DFT results

HSE06 run on Ba2CeO4 [I4/mmm] finished: calculated lowest direct bandgap = 4.45 eV, calculated SOC-corrected band gap = 4.12 eV
r2SCAN run on Li2AcPt3 [P6/mmm] finished: rigidity modulus = 45 GPa, Young's modulus E = 118 GPa
r2SCAN run on Ti3Ca4O10(010) surface [P21/c, monoclinic] finished: specific surface energy = 1.0 J m⁻²
r2SCAN+D4 run on CuTe (cupric telluride) [P3m1, trigonal], (0001) facet finished: specific surface energy = 0.2 J m⁻²